Computed values

- cubic C (space group Fd-3m), Sn–Be defect pair (Sn$_\text{C}$–Be$_\text{C}$), charge -1, spin 1/2, about C3v symmetry, nucleus: C with 4 C at 1.54 Å, 3.95 Å from the atom with the most spin: DD-PBE0 on HSE06 geometries carbon-13 contact hyperfine coupling 13.8 MHz, b(¹³C) (where A∥ = a + 2b) 0.20 MHz, Voronoi spin population of the atom 0.003 electrons
- monoclinic ZrO$_2$ (space group P2$_1$/c), Ge–C defect pair (Ge$_\text{Zr}$–C$_\text{O}$), charge +1, spin 1/2, on the O site with 4 Zr at a mean 2.21 Å, about C1 symmetry, nucleus: C with 1 O at 1.41 Å, 1 Ge at 1.90 Å and 2 Zr at 2.33 to 2.72 Å, part of the defect and with the most spin: HSE06 (remark: this charge is never the stable one) carbon-13 contact hyperfine coupling 101 MHz, b(¹³C) (where A∥ = a + 2b) 68.0 MHz, Voronoi spin population of the atom 0.724 electrons, PAW-sphere s spin population of the atom 0.027 electrons, p-orbital spin population in the atom's PAW sphere 0.364 electrons
- 4H-SiC (space group P6$_3$mc), Mg–Be defect pair (Mg$_\text{Si}$–Be$_\text{Si}$), 4H polytype, charge 0, spin 1, on the hexagonal site of Si and the hexagonal site of Si, about C1 symmetry, nucleus: C with 3 Si at 1.85 to 1.87 Å and 1 Mg at 2.13 Å, with the most spin, mean of 2 alike: DD-PBE0 on HSE06 geometries (remark: may be spin-contaminated) carbon-13 contact hyperfine coupling 15.9 MHz, b(¹³C) (where A∥ = a + 2b) 20.5 MHz, Voronoi spin population of the atom 0.437 electrons
- α-Al2O3 (space group R-3c), C on O's site next to Ge on Al's site, charge +1, spin 1, about C1 symmetry, nucleus: C with 1 Ge at 1.86 Å and 3 Al at 1.98 to 2.19 Å, part of the defect and with the most spin: r²SCAN on HSE06 geometries (remark: in a test radical the isotropic part was over 25% off the all-electron value) carbon-13 contact hyperfine coupling 86.8 MHz, b(¹³C) (where A∥ = a + 2b) -35.7 MHz
- β-Ga$_2$O$_3$, C dopant on an O site, charge -1, spin 1/2, on the O site with 3 Ga at a mean 1.87 Å, about Cs symmetry, nucleus: C with 3 Ga at 1.87 to 1.90 Å, part of the defect and with the most spin: r²SCAN on HSE06 geometries (remark: in a test radical the isotropic part was over 25% off the all-electron value) carbon-13 contact hyperfine coupling 154 MHz, b(¹³C) (where A∥ = a + 2b) 70.9 MHz
- wurtzite AlN (space group P63mc), C on N's site next to Ge on Al's site, charge -1, spin 1/2, about Cs symmetry, nucleus: C with 1 Ge at 1.91 Å and 3 Al at 1.93 to 1.95 Å, part of the defect, 1.91 Å from the atom with the most spin: r²SCAN on HSE06 geometries (remark: this charge is never the stable one; rough, as it's sensitive to the k-mesh; in a test radical the isotropic part was over 25% off the all-electron value) carbon-13 contact hyperfine coupling 2.00 MHz, b(¹³C) (where A∥ = a + 2b) 0.74 MHz
- cubic BN (space group F-43m), C–C defect pair (C$_\text{N}$–C$_\text{B}$), charge +1, spin 1/2, about Cs symmetry, nucleus: C with 1 C at 1.50 Å and 3 B at 1.59 to 1.72 Å, part of the defect and with the most spin: DD-PBE0 on HSE06 geometries carbon-13 contact hyperfine coupling 14.8 MHz, b(¹³C) (where A∥ = a + 2b) 36.9 MHz, Voronoi spin population of the atom 0.307 electrons